Calculated properties

rev-vdW-DF2//r2SCAN+rVV10 run on low-cristobalite SiO₂(101) with 4.9 single silanol groups per square nanometre, reaction O-HfBr3* + H → O-HfBr2* + HBr (ligand's removal by a hydrogen atom; following O-H* + HfBr4 → O-HfBr3* + HBr; the grafted Hf is bonded to one O and one OH of the surface), 1.63 nm² surface cell (remark: not checked against measurements) finished: reactant adsorption energy (negative if bound) = -0.10 eV, reaction energy with both reactants and products at infinite separation = 0.55 eV, reaction energy from separated reactants to adsorbed products, before desorption = 0.21 eV, E_des of the gaseous product = 0.34 eV
HSE06-D3(BJ)//r2SCAN+rVV10 run on Cl-covered Si(001)-2×1 with rebonded SB steps, reaction GeH4(g) + Cl* → H* + GeH3Cl(g) (exchange with a surface group; the two bonds swap partners) at a surface Si atom that is rebonded to a step, 4.73 nm² surface cell (remark: not checked against measurements) finished: reactant adsorption energy (negative if bound) = -0.32 eV, reaction energy with both reactants and products at infinite separation = 0.26 eV, reaction energy from separated reactants to adsorbed products, before desorption = 0.01 eV, E_des of the gaseous product = 0.25 eV
RPBE//r2SCAN+rVV10 run on Ge(111):H (1 H per top Ge), etch step (*Ge)3GeH + HCl(g) → (*Ge)2GeHCl + *GeH (HCl breaking the Ge-Ge back bond), 1.25 nm² surface cell (remark: not checked against measurements) finished: E_ads of the reactant (negative if bound) = 0.03 eV, E(product) − E(separated reactants) = 0.85 eV
ωB97M-V//r2SCAN+rVV10 run on Si0.5Ge0.5(100)-(2×1), with one F on each dimer atom, etch step (*Si)2(*SiF)GeF + HF(g) → (*Si)(*SiF)GeF2 + *SiH (HF breaking the Ge-Si back bond), at a site where one Ge atom starts bonded to F at 1.74, Si at 2.40, Si at 2.41, Si at 2.46 Å, 1.22 nm² cell (remark: not checked against measurements; one random arrangement of the alloy) finished: reactant adsorption energy before reaction (negative means binding) = -0.57 eV, E(product) − E(separated reactants) = 0.01 eV
ωB97M-V//r2SCAN+rVV10 with a CCSD(T) cluster correction run on (0001) surface of β-Si₃N₄ covered by 6.0 NH₂ and 6.0 NH per nm², reaction N-H* + InMe3 → N-InMe2* + CH4 (first ligand exchange), 1.50 nm² surface cell (remark: not checked against measurements) finished: reactant adsorption energy (negative if bound) = -1.10 eV, reaction energy with both reactants and products at infinite separation = -0.85 eV, reaction energy from separated reactants to adsorbed products, before desorption = -1.05 eV, E_des of the gaseous product = 0.20 eV
HSE06-D3(BJ)//r2SCAN+rVV10 run on a-HfO₂ surface, OH coverage 6.7 nm⁻², etch step HBr(g) → Br (held as an anion, near the surface but with no covalent bond to it) + H (on 1 O) (HBr splitting its H-Br bond, starting over Hf and O), 1.19 nm² surface cell (remark: not checked against measurements; one patch of a glass that a learned potential made) finished: reactant adsorption energy before reaction (negative means binding) = -0.47 eV, E(product) − E(separated reactants) = -1.41 eV
HSE06-D3(BJ)//r2SCAN+rVV10 run on otherwise H-covered 4H-SiC(0001) with bilayer steps, reaction C3H8(g) → CH(CH3)2* + H* (dissociative adsorption; CH(CH3)2 goes to the Si atom and H to the C atom) at an atom of a step's edge and the lower terrace's nearest (bare C and bare Si), 2.62 nm² cell (remark: not checked against measurements) finished: reactant adsorption energy (negative if bound) = -0.40 eV, energy of the product relative to the separated reactants = -2.64 eV